DFT results

GaCuGe (110) surface (F-43m), 4.1 Å thin film by r²SCAN+SOC (remark: doubtful: it includes the strain energy of another functional's geometry) -> surface energy γ 0.86 J/m^2
AlGaSc (P-6m2), Ta substitutional on Sc (TaSc), site fraction 1/12 by r²SCAN+SOC (remark: doubtful) -> substitutional energy 1.77 eV
Cd2Zn3S5 (C2), (100) surface, 8.8 Å film by HISS -> EA 3.91 eV
Ru3Sc3BP2 (10-10) surface (P-62m), 11.3 Å thin film by SevenNet-0 (machine-learned potential) -> surface energy γ 1.64 J/m^2
Al2GaPSb2 (100) surface (Imm2), 4.2 Å thin film by HSE06 hybrid DFT -> EA 3.50 eV
GaFeGe (Fddd) by r2SCAN meta-GGA -> electronic density of states near the Fermi level (within about 0.4 eV) 0.433 states/eV per atom, spin polarisation near the Fermi level -12.95 %, largest atomic spin magnetic moment 1.844 Bohr magnetons
HgBeS2 (R3m), Sb substitutional on Hg (SbHg), site fraction 1/13 by DFT (PBEsol) (remark: doubtful) -> substitutional energy 1.09 eV
Ti4Cu3Al (P4mm), neutral Ti vacancy (site 3 of 4), 32-atom cell by HSE12s -> electronic density of states near the Fermi level (within about 0.4 eV) 0.463 states/eV per atom
SnMgSr2 (Fm-3m) by DFT-LDA (remark: doubtful: it includes the strain energy of another functional's geometry) -> E_form -0.45 eV per atom
Cu9Ca2Sr (C2/m), Fe substitutional on Cu (FeCu) (site 2 of 3), site fraction 1/27 by r2SCAN meta-GGA -> substitutional energy 0.92 eV
Pb5SSe2Te2 (010) surface (C2/m), 4.4 Å thin film by HSE06 hybrid DFT -> computed lowest direct bandgap 1.927 eV
Ni3Pt2Co (P3m1) by PET-OMat-S (machine-learned potential) (remark: without LO-TO splitting) -> highest phonon wavenumber at q = 0 (without LO–TO splitting) 273 1/cm
Ga4NiRh3Ca2 (P-4m2), neutral Rh-on-Ga antisite defect (RhGa) (site 3 of 3), 30 atoms/cell by DFT (PBEsol) -> electronic density of states near the Fermi level (within about 0.4 eV) 0.495 states/eV per atom
TiRb2Br4I2 (010) surface (C2/m), 3.7 Å thin film by DFT (PBEsol) -> E_vac − E_VBM 6.06 eV
SnGePt2O8 (Immm) by r2SCAN meta-GGA -> volume 10.8 Å³ per atom
In2B2As3Sb (Cm), neutral In-on-Sb antisite defect (InSb), 48-atom supercell, referenced to the pure elements by HSE06 hybrid DFT (remark: doubtful: it includes the strain energy of another functional's geometry) -> formation enthalpy -0.43 eV
Co4Ni3 (P63/m) by PET-OMat-S (machine-learned potential) -> elastic stiffness c44 77.67 GPa, Poisson's ratio (Voigt–Reuss–Hill average) 0.272, polycrystalline longitudinal elastic wave velocity v_l 5.749 km/s, speed of sound (shear waves, polycrystal) 3.219 km/s, θ_D^el 482.9 K
Ni5Pd4Fe4, (100) film, approximately 9 Å thick, indexed in the unit cell of the ordered structure by r2SCAN meta-GGA -> electron work function 4.46 eV
V2CS (R-3m) by r2SCAN meta-GGA (remark: without LO-TO splitting) -> highest phonon wavenumber at q = 0 (without LO–TO splitting) 684 1/cm
Pt2CoZr (I4/mmm), neutral Zr-on-Pt antisite defect (ZrPt), 36-atom supercell, referenced to the pure elements by DFT (PBEsol) -> formation enthalpy 1.21 eV
Sc6PAs5 (010) surface (C2/m), 11.4 Å thin film by DFT-LDA (remark: doubtful: it includes the strain energy of another functional's geometry) -> surface energy γ 1.60 J/m^2
zinc telluride (ZnTe), Hf substitutional on Zn (HfZn), 25% Hf doping by HSE06 hybrid DFT -> computed E_gap (HOMO-LUMO) 0.000 eV
AgZr2Sc2 (110) surface (I4/mmm), 6.7 Å thin film by DFT (PBEsol) -> electron work function 3.41 eV
NiPt2 (001) surface (I4_1/amd), 5.7 Å thin film by vdW-DF-C09 -> electronic density of states near the Fermi level (within about 0.2 eV) 1.631 states/eV per atom, spin polarisation near the Fermi level -38.53 %, largest atomic spin magnetic moment 0.897 Bohr magnetons
InAl3PSb3 (Pm) by r2SCAN meta-GGA -> volume 28.4 Å³ per atom
Hf3Sc2YC3N3 (Cm) by HSE06 hybrid DFT -> electronic density of states near the Fermi level (within about 0.4 eV) 0.062 states/eV per atom
BiSc2SbTe6 (Cm), neutral vacant Te site (VTe) (site 4 of 6), 30-atom supercell, referenced to the pure elements by MACE-MPA-0 (machine-learned potential) (remark: doubtful: it includes the strain energy of another functional's geometry) -> formation enthalpy 2.43 eV
MoWTa2S8 (P3m1) by optB86b-vdW -> electronic density of states near the Fermi level (within about 0.4 eV) 0.330 states/eV per atom
ordered W0.375Mo0.625 (Im-3m), Fe substitutional on Mo (FeMo) (next to 8 Mo), site fraction 1/20 by DFT (PBEsol) -> substitutional energy 0.65 eV
Rb2Se5 (C2/m) by DFT (PBEsol) -> electron effective mass m* 0.38 m₀
Zn2InAl2, (100) film, about 10 Å thick (on the ordered crystal's own axes), with Mg for the outermost In by HISS (remark: doubtful) -> electronic density of states near the Fermi level (within about 0.2 eV) 0.367 states/eV per atom
CuAu3 (11-20) surface (R-3m), 4.3 Å thin film by DFT-LDA -> electron work function 5.14 eV